Calculated properties

formula, system, functional, remark, result
N_O defect in a-In-Ga-Zn-O with a cation ratio of In:Ga:Zn = 4:1:1, "at an O site originally bonded to Zn at 2.02 Å, In at 2.16 Å, In at 2.16 Å, In at 2.39 Å", DD-PBE0, "a learned potential made the glass; not checked against measurements, and a related check on crystals missed; a single hole may be bound too weakly; one site in one model", effective correlation energy U 0.19 eV
a-InGaZnO₄, "O atom (bonded to 1 In, 1 Ga and 1 Zn; 3.17 Å from the defect) at an O vacancy (charge 0; the missing O was bonded to 1 In and 3 Zn; nearest metals In at 1.6 Å, Zn at 1.8 Å, Zn at 2.2 Å, Zn at 2.6 Å and In at 3.2 Å)", DFT-r2SCAN, such values missed their lab check; a learned potential made the glass, quadrupole coupling C_Q of ¹⁷O 3.98 MHz; field-gradient asymmetry η 0.81